Calculations on FeIr₆Pt intermetallic in P4/mmm, No. 123 with PBEsol yield a lattice constant a of 3.814 Å and a c-axis length of 7.596 Å.